Calculated properties

ordered AlAs$_{0.875}$Sb$_{0.125}$ (Pm, no. 6), neutral Al antisite on the As site (site 6 of 7), 32-atom cell
functional: TPSS
remark: doubtful: the moment doesn't fit the electron count, so bands are partly filled on this k-mesh
net spin moment of the cell: 0.667 μB
largest spin moment on one atom: 0.052 μB

copper chromium disulfide (R3m, no. 160), neutral S self-interstitial, 28-atom cell
functional: PBEsol+U
net spin moment of the cell: 21 μB
largest spin moment on one atom: 2.884 μB